Calculated properties

Formula  Case  Functional  Result
aqueous [Ga(C2H4NO2)(OH)(H2O)3]⁺  octahedral, singlet, ligand bound by 1 amine N and 1 carboxyl O; ligand, in any protonation state: glycinate  B3LYP-D4/C-PCM with no outer waters  Ga–O_carboxyl bond distance 1.968 angstrom; Ga–N(amine) distance 2.061 angstrom; Ga–OH bond length 1.856 angstrom; shortest Ga–OH2 bond length 2.080 angstrom; d_max(Ga–OH2) 2.103 angstrom
[Ga(C2H3O3)(H2O)4]²⁺(aq)  octahedral, singlet, ligand bound by 1 alcohol OH and 1 carboxyl O, protonated at coordinated alcohol O; ligand, in any protonation state: glycolate  B3LYP-D4/C-PCM with no outer waters  Ga–O_carboxyl bond distance 1.920 angstrom; bond length from Ga to the ligand's alcohol OH 2.019 Å; shortest Ga–OH2 bond length 1.986 angstrom; d_max(Ga–OH2) 2.028 angstrom
aqueous [Ga(C7H5O2)(H2O)5]²⁺  octahedral, singlet, ligand bound by 1 carboxyl O; ligand, in any protonation state: benzoate  B3LYP-D4/C-PCM with no outer waters  Ga–O_carboxyl bond distance 1.923 angstrom; shortest Ga–OH2 bond length 1.979 angstrom; d_max(Ga–OH2) 2.031 angstrom